1. alpha-Al2O3, aluminum-site yttrium next to aluminum-site yttrium, charge +2, spin 1, about C1 symmetry, nucleus: Al with 6 O at 1.83 to 1.98 Å, 1.87 Å from the atom with the most spin: hybrid DFT (HSE06) e²qQ/h of ²⁷Al -2.18 MHz, quadrupole asymmetry parameter 0.09, net spin within the atom's Voronoi cell -0.007 electrons, integrated s spin density inside the atomic PAW sphere -0.002 electrons, l = 1 component of the spin population in the atom's PAW sphere -0.004 electrons, d contribution to the site's PAW-sphere spin magnetisation -0.001 electrons
2. the reaction Cu(hfac)(vtms)* → Cu(vtms)* + hfac* on Al-terminated θ-CuAl2(001) precovered with 13.7 H per nm², 1.83 nm² cell, hfac: hexafluoroacetylacetonate, vtms: vinyltrimethylsilane, SiC5H12: rev-vdW-DF2 (remark: this method missed its lab check on clean surfaces' barriers; the surface itself rearranges; the layer rearranges into a higher form than its reference, and a lower one may exist; it may split as it lands; may include a further rebuilding of the surface) activation energy from the adsorbed reactant 0.04 eV
3. clean Ge(100)-p(2×2) with buckled dimers, surface Ge atom (bonded to 3 Ge, and to C of the adsorbate; 0.4 Å below the adsorbate-free surface's top heavy atom) beside the adsorbed product of the step AlMe3 → AlMe2* + Me*, surface coverage 0.78 nm⁻²: r2SCAN ΔSCF on r2SCAN+rVV10 geometries (remark: its lab check passed, but had no case like this; a 3p hole stands in for the 3d one; the product may have lower forms) EB(Ge 3d5/2) (adsorbate-free surface E_vac = 0, calibrated to one experimental line) 33.85 eV, XPS chemical shift of Ge 3d5/2 from the substrate component 0.05 eV, initial-state component of the Ge 3d5/2 binding energy shift with respect to the substrate line -0.11 eV, Ge 3d5/2 final-state shift vs. the substrate line 0.16 eV
4. Si(100)-(2×1), with one Cl on each dimer atom, one impact of a neutral 75 eV Ar atom, incident along the normal, aimed at a point 0.1 Å from the middle of the widest gap between the top atoms, on a line that passes 1.90 Å from Si 1.2 Å below the top and 0.15 Å from Si 2.5 Å below the top, slab at 0 K, at the moment of the greatest force on the projectile: r2SCAN molecular dynamics (remark: one trajectory, not a mean) instantaneous force on the projectile 114.5 eV/Å, projectile–Si nearest-neighbor distance 1.27 Å, projectile KE 18.90 eV
5. amorphous Si28B24N54C8H10 cell representing SiBCN with 8 at.% H, reaction B-N + HBr → B-Br + H-N of one molecule with one B-N bond, single typical site: bond length 1.44 Å, B under attack with 2 N and 1 C neighbors, departing N with 1 H and 2 B neighbors at 104° and 114° to the bond: PBE0-D3(BJ) on r2SCAN+rVV10 geometries (remark: the glass is a bond-switching model; this glass's gap and easiest reactions may be those of defects) calculated Γ-point band gap of the cell before the molecule is introduced 4.09 eV
6. α-cristobalite SiO2(101) with 4.9 single silanols per nm², O atom (in a molecule with no bond to the surface; bonded to C and Si; accepting an H bond from O; one of 2 alike) of intact adsorbed SiHMe(OEt)2, coverage 0.61 per nm²: r2SCAN on r2SCAN+rVV10 geometries net Bader charge of the oxygen atom in the ground state -1.39 e, O Bader charge (core-hole state, incl. hole charge) -0.80 e, Bader electrons gained by the adsorbate upon core-hole creation (overestimates the charge transfer) 0.07
7. Si30B8O72 model of borosilicate glass with four B for every 15 Si, reaction Si-O + HCl → Si-Cl + H-O of one molecule with one Si-O bond, 3-bond average, typical sites: r2SCAN on r2SCAN+rVV10 geometries (remark: the same calculation in r2SCAN+rVV10 missed its lab check on reaction energies; the glass is a bond-switching model) ΔE_rxn (vs. free molecule + empty glass, negative = favourable) 1.19 eV
8. amorphous InGaZnO4 of low density (4.75 g/cm³), O vacancy holding two H (charge +1; as two H on metals; the missing O was bonded to 1 In and 3 Zn; nearest metals Zn at 1.8 Å, In at 2.0 Å, Zn at 2.1 Å, Zn at 3.0 Å and Zn at 3.1 Å): hybrid DFT (HSE06) (remark: not checked against measurements; a learned potential made the glass; the structure isn't a minimum in HSE06) energy relative to the average of the two neighboring charge states (positive if this form is never stable) 2.27 eV